{"compound": "Sr4GeSI2", "space_group": "P2/m, #10", "method": "PET-OMat-S (machine-learned potential)", "remark": "without LO-TO splitting", "highest zone-center phonon frequency [cm-1]": 181}
{"compound": "InGa2AlSb4", "space_group": "C2/m, #12", "method": "HSE06", "volume [Å³/atom]": 25}
{"compound": "Mg2SnSiAs4", "space_group": "I-4, #82", "method": "PBEsol", "remark": "doubtful", "mean electronic relative permittivity": 11.05, "mean lattice thermal conductivity at 300 K [W/(m K)]": 8.689, "lattice thermal conductivity across the c axis at 300 K [W/(m K)]": 8.766, "lattice thermal conductivity along the c axis at 300 K [W/(m K)]": 8.536, "mean lattice thermal conductivity at 300 K with a single isotope of each element [W/(m K)]": 8.807, "long-wavelength refractive index (mean over directions)": 3.325}
{"compound": "Mn2As3P5", "space_group": "P1, #1", "method": "HISS", "volume [Å³/atom]": 15}
{"compound": "SrMgC4", "space_group": "Cmmm, #65", "method": "HSE12", "calculated band gap [eV]": 3.7}
{"compound": "Rb4K4Se3S", "space_group": "Pm", "method": "r2SCAN+D3(BJ)-ATM", "volume [Å³/atom]": 34}
{"compound": "GaIn4N5", "space_group": "I-4m2, #119", "system": "in the unit cell of ScIn4N5", "method": "r2SCAN", "lowest optical phonon at the zone centre (negative if imaginary) [cm⁻¹]": 82.47}
{"compound": "AgScAu2Si2", "space_group": "Amm2, #38", "method": "r2SCAN+SOC", "volume [Å³/atom]": 17}